Calculated properties

We ran SevenNet-0 (machine-learned potential) on BaSr3Co2Pd2N2 (Fmmm) and found that its formation energy is -0.46 eV/atom.
We ran r2SCAN+SOC on CaGaN (P4_2/mmc) and found that its formation energy is -0.47 eV/atom.
We ran r2SCAN meta-GGA on Na2Mg2SbBi (P4mm) and found that its formation energy is -0.59 eV/atom.
We ran r2SCAN meta-GGA on FrAgCu2Se2 (C2/m) and found that its formation energy is -0.51 eV/atom.
When Pb6SSe4Te (P3m1) is calculated with PET-OMat-S (machine-learned potential), the formation energy is -0.53 eV/atom.
We ran optB88-vdW on Nb2MoS6 (Cm) (remark: doubtful: it includes the strain energy of another functional's geometry) and found that its formation energy is -1.24 eV/atom.
We ran RPA@r2SCAN on NbPtCu2 (P4/mmm) and found that its formation energy is -0.01 eV/atom.
When KLi2As (R-3m) is calculated with RPA@r2SCAN (remark: doubtful: it includes the strain energy of another functional's geometry), the formation energy is -0.71 eV/atom.
When ScNaTe2 (P-42_1m) is calculated with MS-B86bl, the formation energy is -1.11 eV/atom.
We ran SevenNet-0 (machine-learned potential) on SrMn2Bi2 (P-3m1) (remark: not the ground state) and found that its formation energy is -0.05 eV/atom.
When Co3Ga2Ge2 (Immm) is calculated with r2SCAN meta-GGA, the formation energy is -0.08 eV/atom.
We ran r2SCAN meta-GGA on NbSi4GeC4 (Cm) and found that its formation energy is 0.08 eV/atom.
When TaNbV2C2 (P3m1) is calculated with HSE06 hybrid DFT (remark: doubtful: it includes the strain energy of another functional's geometry), the formation energy is -0.62 eV/atom.
When NbSnS2Se2 (P-3m1) is calculated with r2SCAN meta-GGA (remark: doubtful: it includes the strain energy of another functional's geometry), the formation energy is -0.72 eV/atom.
When Li3Nb3Fe2OsSn3 (Imm2) is calculated with LAK, the formation energy is -0.09 eV/atom.
We ran r2SCAN meta-GGA on CdAu2Ag6Zn3 (C2/m) and found that its formation energy is -0.06 eV/atom.
When LaCo2Ga5 (Immm) is calculated with BLYP, the formation energy is -0.33 eV/atom.
We ran HSE06 hybrid DFT on Pb3Zn3Te5Se (Cm) (remark: doubtful: it includes the strain energy of another functional's geometry) and found that its formation energy is -0.38 eV/atom.
We ran RPA@r2SCAN on lithium peroxide (LiO) (C2/m) (remark: doubtful: it includes the strain energy of another functional's geometry) and found that its formation energy is -1.58 eV/atom. As measured, Li2O2 (P63/mmc) has a formation enthalpy of -634.3 kJ/mol (298.15 K).
When Y3CuNi2 (P4/mmm) is calculated with optB86b-vdW (remark: doubtful: it includes the strain energy of another functional's geometry), the formation energy is -0.36 eV/atom.
When Rb2TlInBr4 (P2/m) is calculated with DFT-LDA (remark: doubtful: it includes the strain energy of another functional's geometry), the formation energy is -1.39 eV/atom.
We ran r2SCAN meta-GGA on K3RbAg2Sb2 (Pm) and found that its formation energy is -0.50 eV/atom.
When TiPt2S3Se3 (P3m1) is calculated with r2SCAN+D3(BJ), the formation energy is -0.78 eV/atom.
We ran DFT (PBEsol) on Nb3HfCN3 (I4mm) and found that its formation energy is -1.21 eV/atom.
When MgMoCl6 (R-3) is calculated with HSE06 hybrid DFT, the formation energy is -1.30 eV/atom.
We ran SevenNet-l3i5 (machine-learned potential) on CdAlSiN3 (P2_1) and found that its formation energy is -0.88 eV/atom.
We ran DFT (PBEsol) on Sb3GaS4Te2 (Cm) and found that its formation energy is -0.11 eV/atom.
We ran r2SCAN meta-GGA on Co2RuSn (Fm-3m) and found that its formation energy is 0.12 eV/atom.
We ran rMS-RPBEl on Pt5SiP (P4/mmm) (remark: doubtful: it includes the strain energy of another functional's geometry) and found that its formation energy is -0.35 eV/atom.
When Hf3GeSn2 (P3m1) is calculated with optB88-vdW, the formation energy is 0.07 eV/atom.
We ran MACE-MPA-0 (machine-learned potential) on Cu2HgSnTe2Se2 (Fmm2) and found that its formation energy is -0.23 eV/atom.
We ran DFT (PBEsol) on Ag2ZnSiTe4 (I-4) and found that its formation energy is -0.13 eV/atom.